Computed values

wurtzite-type GaN with magnesium substituted on 16.7% and zirconium on 16.7% of the cation sites, (0001) film, +2% biaxial strain, one Ga32Mg8Zr8N48 SQS, lowest-barrier unconstrained switching path found, 48 f.u. | HSE06 on r²SCAN+rVV10 geometries (remark: not checked against measurements) | ferroelectric switching barrier 73.4 meV per formula unit
Pca2₁ Hf0.5Zr0.5O2, (101) film, -2% biaxial strain, one Hf16Zr16O64 SQS, lowest-barrier unconstrained switching path found, 32 f.u. | r2SCAN (remark: not checked against measurements) | ferroelectric switching barrier 23.8 meV per formula unit
Pca2₁ ZrO2, (101) film, ε_biax = -1%, homogeneous ferroelectric switching, oxygen-crossing path, Pbcm intermediate structure | LDA (remark: not checked against measurements) | ferroelectric switching barrier 123.0 meV per formula unit | P_s = ΔP/2 along the c axis 65.0 μC/cm²
wurtzite-type AlN with magnesium substituted on 16.7% and silicon on 16.7% of the cation sites, (0001) film, -2% biaxial strain, one Al32Mg8Si8N48 SQS, lowest-barrier unconstrained switching path found, 48 f.u. | HSE06 on r²SCAN+rVV10 geometries (remark: not checked against measurements) | ferroelectric switching barrier 87.3 meV per formula unit
O-deficient orthorhombic Pca2_1 HfO2 with uncompensated vacancies on 1.56% of the O sites, (001) film at 0% biaxial strain, Hf32O63 cell, lowest unconstrained path found for polarization reversal in 32 formula units | PBEsol (remark: not checked against measurements; a path that begins at a vacancy wasn't tried) | ferroelectric switching barrier 34.5 meV per formula unit
wurtzite AlN doped with 16.7% Y on the cation sites, with the dopants aligned in continuous columns along the c axis, zero stress, Al40Y8N48 supercell, lowest-energy unconstrained polarization switching path found for 48 formula units | PBEsol (remark: not checked against measurements) | ferroelectric switching barrier 74.2 meV per formula unit
wurtzite-type Al0.67Sc0.33N with magnesium substituted on 8.33% and silicon on 8.33% of the cation sites, unstressed, one Al24Sc16Si4Mg4N48 SQS, +P to −P along the lowest unconstrained path located, 48 f.u. switched | HSE06 on r²SCAN+rVV10 geometries (remark: not checked against measurements) | ferroelectric switching barrier 54.9 meV per formula unit
wurtzite-type GaN with magnesium substituted on 25% and tungsten on 8.33% of the cation sites, stress-free, one Ga32Mg12W4N48 SQS, homogeneous ferroelectric reversal along the path through the layered-hexagonal nonpolar reference | LDA (remark: not checked against measurements) | ferroelectric switching barrier 241.5 meV per formula unit | energy offset of the reversed-polarization state from the starting state, without dopant migration 18.0 meV per formula unit